- ordered HfZr₁.₅Ti₀.₅CN₂ (#38): revTPSS (remark: doubtful: it includes the strain energy of another functional's geometry) alloy formation enthalpy from the I4mm parent compounds HfZr₂CN₂ and HfTi₂CN₂ 32.62 meV per atom